Calculated properties

formula & method & remark & result \\
\hline
SiSiSi adsorbed on Mo(321) & rev-vdW-DF2 & an adsorbate's atoms are at most weakly bonded to each other & closest Si(ads)–Mo(surf) contact 2.52 angstrom; length of the longest Si-Si bond within the adsorbed species 2.88 angstrom \\
SiF2I adsorbed on Si-terminated Mo3Si(110) & rev-vdW-DF2 & - & closest Si(ads)–Mo(surf) contact 2.49 angstrom; closest I(ads)–Mo(surf) contact 2.93 angstrom; d(F–Si) in the adsorbate 1.61 angstrom; d(Si–I) in the adsorbate 2.71 angstrom \\
SiCl2 adsorbed on Mo/Si-terminated tetragonal MoSi2(110) & rev-vdW-DF2 & - & closest Si(ads)–Mo(surf) contact 2.38 angstrom; d(Cl–Si) in the adsorbate 2.10 angstrom \\
SiOH adsorbed on Si-terminated Mo5Si3(110) & rev-vdW-DF2 & - & closest Si(ads)–Mo(surf) contact 2.40 angstrom; minimum Si-Si bond length between adsorbate and surface 2.78 angstrom; d(O–H) in the adsorbate 0.97 angstrom; d(O–Si) in the adsorbate 1.65 angstrom \\